Calculated properties

| crystal | symmetry | case | theory | remark | result |
|---|---|---|---|---|---|
| LaIrAs2 | R-3m, rhombohedral | V_Ir⁰ defect, relative to the pure elements, supercell of 32 atoms | BEEF-vdW | doubtful: it includes the strain energy of another functional's geometry | energy of formation 2.75 eV |
| Ir3Co4 | R3m, rhombohedral | - | MACE-MPA-0 (machine-learned potential) | - | C44 103.0 GPa; Poisson's ratio (Voigt–Reuss–Hill average) 0.283; longitudinal wave speed cL in a polycrystal 5.440 km s⁻¹; transverse sound velocity vt of the polycrystalline aggregate 2.990 km s⁻¹; elastic Debye temperature θD 424.2 K |
| Cd4SnS3Te2 | R3m, rhombohedral | - | BEEF-vdW | doubtful: it includes the strain energy of another functional's geometry | heat of formation -0.39 eV/atom |
| SrMnNiGe2 | I-4m2 | - | GGA-PBEsol | - | mean density of states in a window of roughly ±0.2 eV centred on EF 0.658 states/eV per atom; spin polarisation in the vicinity of the Fermi level 10.53 %; shear modulus (VRH average) 43.54 GPa; Young's modulus E in the Hill approximation 109.2 GPa; C11 144.3 GPa; C12 23.09 GPa |
| ScCo6Ge6 | P6/mmm, hexagonal | (10-11) surface plane, 3.8 Å thick | HSE | - | mean density of states in a window of roughly ±0.2 eV centred on EF 0.376 states/eV per atom |
| AgBiTe2 | R-3m, rhombohedral | V_Ag⁰ defect, relative to the pure elements, supercell of 28 atoms | PET-OMAD-S (machine-learned potential) | - | energy of formation 0.00 eV |
| PtCuAl | F-43m | (110) surface, 8.2 Å film | r2SCAN+SOC | - | work function φ 4.58 eV |
| Na3LiAu4Br8 | R-3m, rhombohedral | - | HSE | - | conduction-band effective mass 0.43 m_e |
| Mg7Al | I4/mmm, tetragonal | V_Mg⁰ defect (next to 12 Mg), cell size N_atoms = 40 | vdW-DF-cx | - | mean density of states in a window of roughly ±0.4 eV centred on EF 0.453 states/eV per atom |
| VAl2 | Fddd, orthorhombic | Ge_Al defect (next to 8 Al and 4 V), on 1 of 32 sublattice sites | r²SCAN | - | mean density of states in a window of roughly ±0.4 eV centred on EF 0.582 states/eV per atom |
| gamma-ZrH | P42/mmc, tetragonal | - | WC | - | mean density of states in a window of roughly ±0.4 eV centred on EF 0.565 states/eV per atom |
| GeC | P2/m, monoclinic | 2D form, thickness 1 layer | HISS | - | electron affinity (EA) 4.19 eV |
| Pd2In | Pnma, orthorhombic | (100) surface plane, 11.3 Å thick | GGA-PBEsol | - | specific surface energy 1.39 J/m^2 |
| BSiPN4 | R3, rhombohedral | F_i⁰ defect, cell size N_atoms = 49 | mTASK | - | calculated largest eigenvalue gap in the neighborhood of the Fermi level 5.960 eV; calculated E_gap (HOMO-LUMO) 0.000 eV |
| Rb2PdF2Cl2 | Pmm2, orthorhombic | V_Cl⁰ defect, cell size N_atoms = 28 | DD-r2SCANH | - | calculated E_gap (HOMO-LUMO) 5.128 eV; total magnetization of the cell 1 μB; maximum site-projected spin moment 0.748 μB |
| LaPdGe2 | Cmcm, orthorhombic | (001) surface plane, 4.4 Å thick | HSE | doubtful: it includes the strain energy of another functional's geometry | specific surface energy 1.08 J/m^2 |
| Ti2VSn2S10 | C2/m, monoclinic | 2D form, 2-layer stack | HSEsol | doubtful: this k-mesh is coarse for a metal | valence band maximum below the vacuum level 6.75 eV |
| Ni7RhPd2 | C2, monoclinic | - | HSE | - | calculated bandgap 0.00 eV |
| Ga2Al5N7 | C2/m, monoclinic | (001) surface plane, 12.8 Å thick | GGA-PBEsol | - | valence band maximum below the vacuum level 5.20 eV |
| rock-salt InP | - | Sb_P defect, on 1 of 16 sublattice sites | BLYP | doubtful: it includes the strain energy of another functional's geometry | substitutional energy 0.23 eV |
| ZnInAlTe4 | I-4, tetragonal | Zr_In defect, on 1 of 5 sublattice sites | GGA-PBEsol | - | substitutional energy 0.37 eV |
| Ti2Pt2SSe7 | P3m1, trigonal | Te_Se defect (site 6 of 7), on 1 of 21 sublattice sites | DFT-LDA | doubtful: it includes the strain energy of another functional's geometry | substitutional energy 0.60 eV |
| Ca2PtAs2 | - | film, in (001) orientation,, thickness ≈ 10 Å, indices referred to the ordered cell, P substituted for the outermost As | HSE | - | work function φ 4.22 eV |
| Hf2VPt | P4/mmm, tetragonal | - | MACE-MPA-0 (machine-learned potential) | - | heat of formation -0.53 eV/atom |